First-principles data

HSE06 hybrid DFT gives the complex formed by Ca at the Hf position and W at the Hf position in monoclinic hafnia (charge -1, spin 1/2, about C1 symmetry, nucleus: W with 7 O at 1.90 to 2.22 Å, part of the defect and with the most spin) (remark: transition-metal guests' couplings missed their lab check; the orbital term is left out, and may be large; the isotropic part lacks core polarization; in a test radical the isotropic part was over 25% off the all-electron value) a dipolar hyperfine constant T(¹⁸³W) (A∥ = A_iso + 2T) of 36.0 MHz.
r2SCAN meta-GGA predicts that interstitial Pd in wurtzite BeO (space group P63mc) has a nearest-neighbour distance dNN of Pd (neighbour: O), charge +4 of 1.93 angstrom, a nearest-neighbour distance dNN of Pd (neighbour: O), charge +3 of 1.95 angstrom, a nearest-neighbour distance dNN of Pd (neighbour: O), charge +2 of 1.86 angstrom, a nearest-neighbour distance dNN of Pd (neighbour: O), charge +1 of 1.93 angstrom, a nearest-neighbour distance dNN of Pd (neighbour: O), charge 0 of 1.88 angstrom and a nearest-neighbour distance dNN of Pd (neighbour: Be), charge -2 of 2.00 angstrom.
optB88-vdW//rev-vdW-DF2 predicts that the reaction CH2* → CH* + H* on Ir(100) (remark: not checked against measurements) has a reaction energy with each species adsorbed separately of -0.68 eV.
r2SCAN+rVV10 gives I41/amd TiO2 (anatase) as a freestanding (101) slab 6 cation layers thick (2×1 lateral cell (39 Å²), no adsorbates, 2 substitutional Al at Ti sites and 1 V_O, dopants in the subsurface cation layer) (remark: not checked against measurements) a mean Δ bond vector, doped vs undoped, in cation layer 1 from the dopant-side face of 0.09 angstrom, a mean Δ bond vector, doped vs undoped, in cation layer 2 from the dopant-side face of 0.53 angstrom, a mean Δ bond vector, doped vs undoped, in cation layer 3 from the dopant-side face of 0.08 angstrom, a mean Δ bond vector, doped vs undoped, in cation layer 4 from the dopant-side face of 0.03 angstrom, a mean Δ bond vector, doped vs undoped, in cation layer 5 from the dopant-side face of 0.01 angstrom and a mean Δ bond vector, doped vs undoped, in cation layer 6 from the dopant-side face of 0.01 angstrom.